Calculated properties

ε-zirconium dihydride; GGA-PBEsol; density of states within about 0.2 eV of the Fermi energy 0.193 states/eV per atom; mean Fermi velocity ⟨vF⟩ 4.549 10⁵ m/s; direction-averaged ωp 3.758 eV; unscreened plasma energy in the basal plane 3.698 eV; c-axis Drude plasma frequency 3.875 eV; bulk resistivity × MFP, directional mean 19.18 10⁻¹⁶ Ω m²
Ba2CuS3 (P-6); SCAN; density of states within about 0.2 eV of the Fermi energy 1.024 states/eV per atom